Crystal	Symmetry	System	Functional	Remark	Result
TiGe$_{2}$O$_{6}$	C2, #5	-	LDA+U	doubtful	direction-averaged hole mass m$_{h}$ (harmonic mean) 3.735 m_e
Zn$_{4}$HgCd$_{3}$Se$_{8}$	R3m, #160	-	r2SCAN+rVV10	-	direction-averaged hole mass m$_{h}$ (harmonic mean) 0.205 m_e
ZnSn$_{5}$O$_{6}$	Pm, #6	2D sheet, 1 layer thick	r2SCAN+D3(BJ)	doubtful	direction-averaged hole mass m$_{h}$ (harmonic mean) 2.441 m_e
Ta$_{4}$LiNa$_{3}$O$_{12}$	R32, #155	-	r2SCAN	doubtful	direction-averaged hole mass m$_{h}$ (harmonic mean) 4.129 m_e
Ga$_{3}$Se$_{2}$S	Cm, #8	-	PBE+D3(BJ)	-	direction-averaged hole mass m$_{h}$ (harmonic mean) 0.270 m_e
MnCdCl$_{4}$	C2/m, #12	2D sheet, 2L	LDA	doubtful	direction-averaged hole mass m$_{h}$ (harmonic mean) 1.529 m_e
LuYO$_{3}$	C2/m, #12	-	PBEsol	-	direction-averaged hole mass m$_{h}$ (harmonic mean) 0.894 m_e; VRH shear modulus G 50.21 GPa; modulus of elasticity (Hill average) 136.1 GPa; highest Gamma-point phonon wavenumber of the calculated cell 603.9 cm^-1; mixing energy relative to Y$_{2}$O$_{3}$ and Lu$_{2}$O$_{3}$ in the P-3m1 structure 1.800 meV atom⁻¹; polycrystalline Poisson's ratio ν (Hill average) 0.355
GaAl$_{2}$InZn$_{2}$O$_{8}$	Cm, #8	-	PBE	doubtful	direction-averaged hole mass m$_{h}$ (harmonic mean) 1.490 m_e
AlInO$_{3}$	R-3c, #167	-	PBE	-	direction-averaged hole mass m$_{h}$ (harmonic mean) 1.785 m_e
GaInSe$_{2}$	R3m, #160	-	r2SCAN	-	direction-averaged hole mass m$_{h}$ (harmonic mean) 0.207 m_e
GeC$_{2}$O$_{6}$	C222, #21	-	revPBE+D3(BJ)	doubtful	direction-averaged hole mass m$_{h}$ (harmonic mean) 2.425 m_e
rhombohedral lanthanum aluminum oxide	-	-	PBEsol	-	direction-averaged hole mass m$_{h}$ (harmonic mean) 1.583 m_e